{"formula": "antimonselite (antimony(III) selenide)", "case": "point defect F_Se, on the 4c site with 3 Sb neighbours at a mean 2.87 Å", "xc": "HSE06", "shortest F–Sb separation, defect charge +1 [Å]": 1.99, "F off-site displacement, q = +1 [Å]": 0.68, "shortest F–Sb separation, defect charge -1 [Å]": 1.98, "F off-site displacement, q = -1 [Å]": 1.16}